Computed values

Formula	Case	Method	Remark	Result
HF₂⁻ attack on a ZrF₃-OZr(OH)₃ cluster representing ZrO₂ with Zr–O bond rupture in aqueous medium	3 additional explicit water molecules, 1 M etchant, pathway in which the metal first binds the incoming group	ωB97M-V/C-PCM//B3LYP-D4	this method missed its lab check; includes the metal's uptake of water; the metal may hold too few waters; forms with a further bridge, which can be much lower, were left out	complexation free energy at 25 °C (reactant complex minus separated reactants) -132.3 kJ/mol; relative free energy of the second TS (reference: separated reactants), Zr–F bond forming as the Zr–O bond breaks, 25 °C -161.3 kJ/mol
breaking of the boron–oxygen bond of BF₂–OSi(OH)₃, a molecular model of borosilicate glass, by H₃PO₄ together with the H₃O⁺ ion in water	microsolvated by 3 additional H2O, c(preassociated etchant) = 1 mol/L, associative path	PBE0-D3(BJ)/SMD//B3LYP-D4	this method missed its lab check	complexation free energy at 25 °C (reactant complex minus separated reactants) 15.7 kJ/mol; first transition-state free energy with respect to infinitely separated reactants (boron–oxygen bond formation and hydrogen transfer, 25 °C) 28.2 kJ/mol; Gibbs free energy of the first intermediate (adduct) relative to the separated reactants at 25 °C -17.0 kJ/mol; ΔG of TS2 vs. separated reactants (H transfer, 25 °C) 3.2 kJ/mol; G(INT2, adduct) − G(separated reactants) at 25 °C -3.5 kJ/mol; ΔG(TS3, B–O cleavage) vs. separated reactants at 25 °C 37.0 kJ/mol
Si-O bond breaking by acid hydrolysis (H₃O⁺, aqueous) in the Si(OH)F₂-OSiH₃ cluster model of SiO₂	explicit solvation by 4 further H2O, 1 mol dm⁻³ etchant, by an associative mechanism	ωB97M-V/C-PCM//B3LYP-D4	this method missed its lab check; probably too high, as the hydronium must stay beside the bond	complexation free energy at 25 °C (reactant complex minus separated reactants) 26.7 kJ/mol; activation free energy from the separated reactants to the first transition state (Si–O bond formation) at 25 °C 58.6 kJ/mol; Gibbs free energy of the first intermediate (adduct) relative to the separated reactants at 25 °C 47.2 kJ/mol; G(INT2, adduct) − G(separated reactants) at 25 °C 67.7 kJ/mol; Gibbs free energy of the third intermediate (adduct) relative to the separated reactants at 25 °C 62.5 kJ/mol; fourth transition-state free energy with respect to infinitely separated reactants (silicon–oxygen bond cleavage, 25 °C) 69.1 kJ/mol
aqueous cleavage of the Ti-N bond of Ti(OOH)(OH)2-NHTi(OH)3 (a cluster model of titanium nitride in peroxide) by HO2⁻ (keeping its O-O bond)	3 additional explicit water molecules, 1 M etchant, pathway in which the metal first binds the incoming group	LC-ωPBE-D3(BJ)/SMD//B3LYP-D4	this method missed its lab check; includes the metal's uptake of water; the metal may hold too few waters; forms with a further bridge, which can be much lower, were left out	complexation free energy at 25 °C (reactant complex minus separated reactants) -47.0 kJ/mol; free-energy difference at 25 °C (first intermediate, with the bond intact and a non-water entering group attached to the metal, minus separated reactants) -38.7 kJ/mol; ΔG of TS2 vs. separated reactants (H transfer, 25 °C) -33.4 kJ/mol; ΔG(IM2) relative to isolated reactants (bond unbroken, new metal-bound group other than H₂O, T = 25 °C) -67.8 kJ/mol; ΔG(separated reactants → Int3, 25 °C) with the bond unbroken and a new metal-bound group other than H₂O -55.4 kJ/mol; G(TS3, H transfer) − G(isolated reactants) at 25 °C -55.9 kJ/mol
aqueous-phase Si-C oxidation of Si(OH)F₂-CH₂SiH₃ (cluster model of either SiC or SiCO) by HO₂⁻	3 additional explicit water molecules, 1 M etchant, stepwise oxidation	ωB97M-V/SMD//B3LYP-D4	this method missed its lab check	complexation free energy at 25 °C (reactant complex minus separated reactants) -23.9 kJ/mol; activation free energy from the separated reactants to the first transition state (Si–O bond formation) at 25 °C 11.7 kJ/mol; G_rel of the intermediate (adduct, 25 °C, separated reactants as reference) -20.5 kJ/mol; product-complex free energy at 25 °C, referenced to the free reactants -347.7 kJ/mol
F⁻-mediated splitting of Si(OH)₃-Ge(SiH₃)₃ (SiGe model cluster) at its Si–Ge bond under aqueous conditions	explicit solvation by 3 further H2O, 1 mol dm⁻³ etchant, by an associative mechanism	ωB97M-V/C-PCM//B3LYP-D4	this method missed its lab check	complexation free energy at 25 °C (reactant complex minus separated reactants) 4.9 kJ/mol; activation free energy from the separated reactants to the first transition state (Si–F bond formation) at 25 °C 39.4 kJ/mol; Gibbs free energy of the first intermediate (adduct) relative to the separated reactants at 25 °C 20.4 kJ/mol; free energy of the second transition state (Si–Ge bond breaking) relative to the isolated reactants at 25 °C 12.0 kJ/mol; relative free energy of the bond-cleaved second intermediate bearing a new group on its center (25 °C, sum of isolated reactants set to zero) -33.6 kJ/mol; G(TS3, H transfer) − G(isolated reactants) at 25 °C -2.7 kJ/mol
Si-H scission in the SiGe cluster model Si(GeH₃)₃-H by H2O, assisted by H₃PO₄, in water	direct mechanism with no adduct intermediate, 3 additional explicit waters, etchant concentration 1 mol/L	PBE0-D3(BJ)/SMD//B3LYP-D4	this method missed its lab check	complexation free energy at 25 °C (reactant complex minus separated reactants) 28.8 kJ/mol; G(TS) − ΣG(isolated reactants) at 25 °C for Si–O formation and Si–H scission with transfer of 4 H 140.0 kJ/mol; product-complex free energy at 25 °C, referenced to the free reactants -4.6 kJ/mol
the aqueous cleavage of the In-O bond of InCl2(H2O)-OIn(OH)2(H2O) (a cluster model of In2O3) by HF with H3O⁺	3 further explicit waters, etchant at 1 mol/L, its parts already together, a path on which the metal first binds the new group	r2SCAN-D4/SMD//B3LYP-D4	this method missed its lab check; a structure keeps a stray imaginary mode; includes the metal's uptake of water; the metal may hold too few waters; forms with a further bridge, which can be much lower, were left out	complexation free energy at 25 °C (reactant complex minus separated reactants) -119.7 kJ/mol
aqueous oxidation of the Si-H bond of Si(CH3)3-H (a cluster model of hydrogen-rich SiC or SiCO) by HO2⁻	3 additional explicit water molecules, 1 M etchant, stepwise oxidation	DLPNO-CCSD(T)/CBS//B3LYP-D4 plus ωB97M-V/SMD solvation	this method missed its lab check	complexation free energy at 25 °C (reactant complex minus separated reactants) 18.7 kJ/mol; first transition-state free energy with respect to infinitely separated reactants (silicon–oxygen bond formation and hydrogen transfer, 25 °C) 108.0 kJ/mol; Gibbs free energy of the first intermediate (adduct) relative to the separated reactants at 25 °C 94.3 kJ/mol; free energy of the second transition state (Si–H bond breaking) relative to the isolated reactants at 25 °C 105.7 kJ/mol; relative free energy of the bond-cleaved second intermediate bearing a new group on its center (25 °C, sum of isolated reactants set to zero) 46.1 kJ/mol; relative Gibbs free energy G_rel of TS3 versus separated reactants, H-O formation and O-O bond breaking, 25 °C 108.0 kJ/mol
aqueous cleavage of the Si-N bond of Si(SiH3)2(NH2)-NHSiH3 (a cluster model of silicon-rich nitride) by HF with H3O⁺	microsolvated by 3 additional H2O, c(preassociated etchant) = 1 mol/L, associative path	LC-ωPBE-D3(BJ)/SMD//B3LYP-D4	this method missed its lab check	complexation free energy at 25 °C (reactant complex minus separated reactants) -25.3 kJ/mol; free energy of TS1 with respect to the isolated reactants at 25 °C (Si–F formation with 2 H transfers) -14.5 kJ/mol; Gibbs free energy of the first intermediate (adduct) relative to the separated reactants at 25 °C -44.0 kJ/mol; ΔG of TS2 vs. separated reactants (H transfer, 25 °C) -42.6 kJ/mol; G(INT2, adduct) − G(separated reactants) at 25 °C -56.9 kJ/mol; product-complex free energy at 25 °C, referenced to the free reactants -91.8 kJ/mol
etch reaction of GeH(GeH₃)₂-GeH₃ with N(CH₃)₄⁺/OH⁻ (germanium cluster model, Ge-Ge bond breaking, aqueous)	reactants plus 3 explicit H2O, preformed etchant complex conc. 1 M, direct non-adduct route	ωB97M-V/C-PCM//B3LYP-D4	this method missed its lab check	complexation free energy at 25 °C (reactant complex minus separated reactants) 44.1 kJ/mol; ΔG(separated reactants → intermediate) at 25 °C, with the bond cleaved and a new substituent on the central atom 76.1 kJ/mol; ΔG of TS2 vs. separated reactants (H transfer, 25 °C) 97.2 kJ/mol; product-complex free energy at 25 °C, referenced to the free reactants 48.8 kJ/mol
breaking of the silicon–silicon bond in SiF₃-SiF₃ (a molecular model of silicon) by the OH⁻ ion in water	explicit solvation by 3 further H2O, 1 mol dm⁻³ etchant, by an associative mechanism	PBE0-D3(BJ)/SMD//B3LYP-D4	this method missed its lab check	complexation free energy at 25 °C (reactant complex minus separated reactants) 41.4 kJ/mol; first transition-state free energy with respect to infinitely separated reactants (silicon–oxygen bond formation and hydrogen transfer, 25 °C) 47.3 kJ/mol; Gibbs free energy of the first intermediate (adduct) relative to the separated reactants at 25 °C -107.7 kJ/mol; Gibbs energy change from the separated reactants to transition state 2 (Si–Si bond scission) at 25 °C -63.8 kJ/mol; relative free energy of the bond-cleaved second intermediate bearing a new group on its center (25 °C, sum of isolated reactants set to zero) -72.5 kJ/mol; free-energy change for forming the third intermediate (cleaved bond, new group at the reaction centre) from the separated reactants at 25 °C -72.3 kJ/mol
aqueous oxidation of the Si-Ge bond of Si(OH)2-Ge on an edge of a ten-atom cage cut from silicon and capped with H, as on a (100) face, with Si elsewhere (a cluster model of SiGe) by HO2⁻	3 additional explicit water molecules, 1 M etchant, stepwise oxidation	LC-ωPBE-D3(BJ)/SMD//B3LYP-D4	this method missed its lab check	complexation free energy at 25 °C (reactant complex minus separated reactants) -19.3 kJ/mol; activation free energy from the separated reactants to the first transition state (Si–O bond formation) at 25 °C 27.7 kJ/mol; G_rel of the intermediate (adduct, 25 °C, separated reactants as reference) 3.2 kJ/mol; relative Gibbs energy of TS2 at 25 °C (forming Ge–O, breaking Si–Ge and O–O, transferring H, separated reactants = 0) 36.2 kJ/mol; product-complex free energy at 25 °C, referenced to the free reactants -448.0 kJ/mol
the aqueous cleavage of the Si-N bond of Si(NH2)3-NH2 (a cluster model of silicon nitride) by H3PO4	6 further explicit waters, etchant at 1 mol/L, associative path	LC-ωPBE-D3(BJ)/SMD//B3LYP-D4	this method missed its lab check	complexation free energy at 25 °C (reactant complex minus separated reactants) -23.6 kJ/mol; first transition-state free energy with respect to infinitely separated reactants (silicon–oxygen bond formation and hydrogen transfer, 25 °C) -4.7 kJ/mol; G_rel of the intermediate (adduct, 25 °C, separated reactants as reference) -91.7 kJ/mol; free energy of the second transition state (Si–N bond breaking) relative to the isolated reactants at 25 °C -43.7 kJ/mol; product-complex free energy at 25 °C, referenced to the free reactants -111.5 kJ/mol
AcOOH-mediated oxidation of the silicon model compound Si(OH)₃–SiH₂SiH₃ at its Si–Si bond in water	3 additional explicit water molecules, 1 M etchant, stepwise oxidation	PBE0-D3(BJ)/SMD//B3LYP-D4	this method missed its lab check	complexation free energy at 25 °C (reactant complex minus separated reactants) 9.4 kJ/mol; first transition-state free energy with respect to infinitely separated reactants (silicon–oxygen bond formation and hydrogen transfer, 25 °C) 64.4 kJ/mol; G_rel of the intermediate (adduct, 25 °C, separated reactants as reference) 54.6 kJ/mol; relative Gibbs energy of TS2 at 25 °C (forming Si–O, breaking Si–Si and O–O, separated reactants = 0) 60.4 kJ/mol; product-complex free energy at 25 °C, referenced to the free reactants -504.4 kJ/mol
oxidation of the Si–Ge bond in the SiGe cluster model Si(GeH₃)(OH)₂-GeH₃ by H₂O₂ in aqueous solution	4 additional explicit water molecules, 1 M etchant, stepwise oxidation	PBE0-D3(BJ)/SMD//B3LYP-D4	this method missed its lab check	complexation free energy at 25 °C (reactant complex minus separated reactants) 8.2 kJ/mol; first transition-state free energy with respect to infinitely separated reactants (silicon–oxygen bond formation and hydrogen transfer, 25 °C) 64.1 kJ/mol; G_rel of the intermediate (adduct, 25 °C, separated reactants as reference) 60.0 kJ/mol; TS2 Gibbs energy relative to the reactant asymptote, Ge-O forming, Si-Ge breaking, O-O breaking, 2 H transfers, 25 °C 64.8 kJ/mol; product-complex free energy at 25 °C, referenced to the free reactants -439.2 kJ/mol